Simulation summary

InGa5AlSb7 (space group R3m) / PET-MAD-S 1.6 (machine-learned potential) / cell volume per atom 29.8 Å³/atom
monoclinic GaAl3P4 (space group Cm) / GGA-PBEsol / calculated smallest valence-to-conduction band gap at the same k-point 1.611 eV
VCl3, atomically thin sheet, +1.2% in-plane biaxial strain / DFT-LDA / N(E) within ~0.2 eV of EF 0.929 states/eV per atom / spin polarisation near the Fermi level 100 % / largest on-site spin moment 1.729 μB
orthorhombic Ti3SrPb2O9 (space group Cmmm), under 4 GPa / DFT-LDA / cell volume per atom 11.5 Å³/atom
monoclinic Cr3Nb2Mo3N8 (space group Pm) / GGA-PBEsol (remark: not the ground state) / density 8.074 g/cm3 / average nearest-neighbor distance 2.059 Å / cell parameter a 5.108 Å / b lattice parameter 2.964 Å / c 10.21 Å / angle between the a and c axes of the conventional cell 99.25 degrees
trigonal Zn5CdO6 (space group P3m1), under 4 GPa / GGA-PBE / cell parameter a 3.293 Å / c 16.23 Å / density 5.832 g/cm3 / average nearest-neighbor distance 1.994 Å / shortest bond length from Cd to its first coordination sphere 2.155 Å / longest Cd–X distance (X = first-shell neighbor) 2.217 Å
SrBrI, atomically thin sheet / GGA-PBE / conduction-band effective mass 0.68 m_e
ScN (space group Fm-3m) / r²SCAN / VRH shear modulus G 168.9 GPa / modulus of elasticity (Hill average) 401.3 GPa / single-crystal elastic constant C11 422.1 GPa / single-crystal elastic constant C12 110.6 GPa / single-crystal elastic constant C44 178.2 GPa